* (001) Sr2CuP2O8 surface (C2/m), 6.3 Å slab: PBEsol (remark: not the ground state) ionization energy 5.42 eV
* Lu2ZrO5, (001) film, about 11 Å thick (on the ordered crystal's own axes): PBEsol ionization energy 4.59 eV
* Ba2ThAg2Se5 (C2/m), (010) surface, 8.7 Å film: MS1 ionization energy 4.75 eV
* ZnBi2O6 (P-31m), (11-20) surface, 10.9 Å film: LDA ionization energy 7.99 eV